At the rev-vdW-DF2 level, rhombohedral AsCl3 [R-3, rhombohedral] (at 6 GPa) shows a calculated band-gap energy of 2.9 eV.
According to PBEsol, tetragonal MnFeNi4Ga2 intermetallic [P4/mmm, tetragonal] (+1% uniaxial strain along [001]) has a calculated band-gap energy of 0.0 eV.
At the HSE06 level, orthorhombic CsMg3ZnNAs2 [Pmm2, orthorhombic] shows a calculated band-gap energy of 0.6 eV.
At the PBEsol level, Mo3S4 [R-3] (-2.25% uniaxial strain along [1-100], other dimensions held) shows a calculated band-gap energy of 0.0 eV. Experiment gives unstrained Mo3S4 (Mo6PbS8 type, R-3) a band gap of 0 eV (a metal, no gap).